Simulation summary

## trigonal RuCuCo (P3m1, trigonal)
DFT-PBEsol results
volume: 12.0 Å³/atom

## CaSc2Pt3 (P4/mmm), -1.5% uniaxial strain along [001]
DFT-r2SCAN results
mean strain normal to the load axis: 0.483 %

## Pb2Mg2SSe3 (P3m1)
DFT-r2SCAN results
calculated band-gap energy: 1.37 eV

## Bi2RuAlO6 (R-3), +0.5% biaxial strain in the (0001) plane
DFT-r2SCAN results
total magnetic moment per atom: 0.10 μ_B/atom

## Ca2IrAlO6 (C2/m)
r²SCAN+rVV10 results
remark: doubtful: it includes the strain energy of another functional's geometry
ΔE$_f$: -2.55 eV per atom

## Sr2PtCu (P63/mmc)
CHGNet 0.3.0 (machine-learned potential) results
volume: 32.4 Å³/atom

## monoclinic In$_3$Ga$_4$SbAs$_6$ (Cm, monoclinic), (001) plane strained biaxially by +2%
GFN1-xTB (tight binding) results
volume: 25.7 Å³/atom

## monoclinic Ti$_2$VMoSe$_8$ (Cm, monoclinic)
rVV10 results
ΔE$_f$: -0.75 eV per atom

## hcp La (P63/mmc)
DFT-PBEsol results
B$_0$: 27 GPa
observed: La (α, dhcp, P63/mmc): bulk modulus 27.9 GPa

## Ca2ScFe3O8 (Cm)
DFT-HSE06 results
max. atomic spin moment m$_s$: 4.125 μB

## monoclinic ordered LaP$_{0.8}$Sb$_{0.2}$ (C2/m, monoclinic), (001) plane strained biaxially by +1%
MS1 results
calculated band-gap energy: 0.00 eV

## tetragonal WZnGa$_2$ (I-4m2, tetragonal)
DFT-r2SCAN results
volume: 14.7 Å³/atom